DFT results

* diamond cubic Si (space group Fd-3m), Tc interstitial defect (Tc(i)), charge 0, spin 1/2, about D2d symmetry, nucleus: Tc with 10 Si at 2.43 to 2.74 Å, part of the defect and with the most spin: PBEsol on HSE06 geometries (remark: not checked against measurements; not a gapped ground state in this method; sensitive to the k-mesh; rough, as it's sensitive to the k-mesh) quadrupole coupling eQVzz/h of ⁹⁹Tc -4.41 MHz